C6H10AuCl [P41], 197Au Mössbauer resonance | r2SCAN+rVV10 | quadrupole splitting (QS) at the Au site -5.46 mm/s | gold electric field gradient (Vzz) -46.8 ×10²¹ V/m² | ηQ(Au) 0.79
oxygen (O) [Fmmm] | r2SCAN+rVV10 | electron effective mass 3.10 mₑ
TiVCu4Zn2 intermetallic [P4/mmm] | r2SCAN | paramagnetic Curie–Weiss temperature -350 K
film of tantalum nitride (11-20) (P-62m) on tetragonal barium titanate (100) | r2SCAN+rVV10 | interfacial dipole shift 0.47 eV
lanthanum palladium oxide La2Pd2O5 [P42/m], p-type conduction | HSE06+SOC (remark: The holes are so heavy that they may hop rather than move in bands, which the calculation assumes) | (PF/τ)_max (300 K) 6.8 ×10¹⁰ W/(m K² s) | (PF/τ)_max (600 K) 8.0 ×10¹⁰ W/(m K² s) | (PF/τ)_max (900 K) 8.8 ×10¹⁰ W/(m K² s)
lanthanum gold oxide La2AuO4 [I4/mmm] | r2SCAN | gold electric field gradient (Vzz) 33.0 ×10²¹ V/m² | ηQ(Au) 0.00
a-Te-In-Sb (10 at.% In and 8 at.% Sb, balance Te) | r2SCAN with HSE06's shift | calculated Eg (Tauc) 0.807 eV | refractive index at 1550 nm 4.264
nickel iridium telluride Ni2IrTe6 [C2/m], 193Ir Mössbauer resonance | r2SCAN+rVV10 | quadrupole splitting (QS) at the Ir site 1.66 mm/s | iridium electric field gradient (Vzz) 10.6 ×10²¹ V/m² | ηQ(Ir) 0.36